Calculated properties

At the ωB97M-V//ωB97X-D3(BJ) level, the gas-phase reaction Nb(O)H⁻ → NbH⁻ + O (remark: not checked against measurements; a ground state's spin is unsure) shows a dissociation energy at 0 K of 7.85 eV.
At the r²SCAN on r²SCAN+rVV10 geometries level, an O atom (bonded to H and C) of intact adsorbed ethylene glycol on Cu(111) (clean surface) (adsorption density 1.14 nm⁻²) shows a Bader charge of O (ground state) of -1.20 e, a Bader charge of O (with the core hole, counting its charge) of -0.78 e and an adsorbate's gain of Bader electrons with the core hole (which overstates the charge transfer) of 0.44.